Calculated properties

NV⁻ + Si(side) + Si(back) in a diamond host with lattice strain (−0.7%, +2%, +0.5%); r2SCAN energies of spin-polarised determinants; energy of the S = 0 state relative to the S = 1 state -0.053 eV